Simulation summary

an O vacancy near the interface of amorphous Al2O3 on amorphous InGa3Zn2O8, 0.7 Å into the amorphous Al2O3 from interface 1, total charge 0, reaction: the O vacancy + H2 → 2 H on its cations by DFT-r2SCAN (remark: one path at one site in one model; the reactants have a lower arrangement; not checked against measurements) -> forward barrier 0.28 eV, reaction energy (final less initial state) -1.85 eV
a regular Al-O bond near the interface of amorphous Al2O3 on amorphous InGaZn4O7, 2.9 Å into the amorphous Al2O3 from interface 1, total charge 0, reaction: Al-O + H2 → Al-H + H-O by RPBE (remark: one path at one site in one model; the reactants have a lower arrangement; not checked against measurements) -> forward barrier 0.29 eV, reaction energy (final less initial state) 0.15 eV